Calculated properties

Mo2IrCo (I4/mmm) / N12 / mean atomic volume: 14 Å³ per atom
ZnCoPd6 (P-3m1), periodic 2/2 multilayer / SevenNet-l3i5 (machine-learned potential) / shear modulus (VRH average): 38.00 GPa / Hill-averaged Young's modulus: 106.2 GPa / VRH Poisson's ratio: 0.398 / vL (polycrystal): 4.571 km/s / polycrystalline transverse sound velocity: 1.883 km/s / elastic Debye temperature θD: 258.5 K
HfRuSi (P-6m2) / GGA-PBEsol / mean atomic volume: 16 Å³ per atom
Ti2Pt2CuPdAu2 (P-4m2), periodic 2/2 multilayer / DFT-LDA / DOS within ~0.4 eV of EF: 0.641 states/eV per atom
ScCo2Al2 (I4/mmm) / TASK / DOS within ~0.4 eV of EF: 0.535 states/eV per atom
Ti2CO (P4/mmm) / r²SCAN / E_f: -1.9 eV/atom
YLuTa2S8 (P2/m), periodic 1/1 multilayer / HSE06+D3 / mean Y–neighbor distance (6 nearest neighbors): 2.677 Å / mean Lu–neighbor distance (6 nearest neighbors): 2.653 Å
LaGaTeSe (Pm), periodic 2/2 multilayer / HSE / median photon energy hν for optical transitions: 4.029 eV
ordered Ba0.5Ca0.5ZnBiH (Pm), periodic 1/1 multilayer / mTASK / calculated energy gap: 1.2 eV
ordered Si0.5Ge0.5O2 (P222_1), periodic 2/2 multilayer / GGA-PBEsol (remark: doubtful) / directionally averaged hole effective mass (harmonic mean): 3.606 m₀
ordered K0.5Na0.5CuTe0.5Se0.5 (P3m1), periodic 1/1 multilayer / PET-OMAD-S (machine-learned potential) / E_f: -0.5 eV/atom
Cs2NiRhS4 (P2/c), 2 + 2 superlattice / GGA-PBEsol / E_f: -0.7 eV/atom